With GGA-PBEsol, we obtain for AgHg2AlO4 (I-42m) an E_f of -1.01 eV per atom. With HSE, we obtain for InGa2Al3Sb6 (P3m1) ((11-20) in-plane biaxial strain of -1%) an atomic volume of 29.7 A^3/atom. With OFR2, we obtain for BaPtSn (P-6m2) an E_f of -0.80 eV per atom. Calculations on HfZn (P4/nmm) with HISS yield an atomic volume of 18.5 A^3/atom.